At the PBE level, ZrTiO4 in I-4m2 (+1.5% uniaxial strain along [001]) shows a me* of 0.81 m0.
According to PBEsol, CdHgCo4O8 in F-43m (remark: doubtful) has a hole eff. mass (directional harmonic avg.) of 5.373 m0.
At the PET-MAD-S 1.6 (machine-learned potential) level, cubic WO3 (on the lattice of ReO3) shows a Hill-averaged shear modulus GH of 127.2 GPa, a modulus of elasticity (Hill average) of 330.3 GPa, a single-crystal elastic constant C11 of 696.5 GPa, a single-crystal elastic constant C12 of 61.33 GPa, a single-crystal elastic constant C44 of 61.33 GPa and a polycrystalline Poisson's ratio ν (Hill average) of 0.298.
According to PBEsol, K3LaCl6 in Fm-3m has an E_f of -2.08 eV per atom.